Calculated properties

HSE06 on r2SCAN+rVV10 geometries run on antipolar orthorhombic Pbca Hf0.5Zr0.5O2 with a calcium cation fraction of 6.25% and a compensating oxygen-vacancy concentration of 3.12% of O sites, clamped to the polar phase's (001) plane at -2% biaxial strain, in its own lowest orientation, one quasi-random Hf15Zr15Ca2O62 cell (remark: not checked against measurements) finished: highest filled level relative to the polar Pca21 film's (aligned at the anions) = -0.14 eV, lowest empty level relative to the polar Pca21 film's (aligned at the anions) = 0.03 eV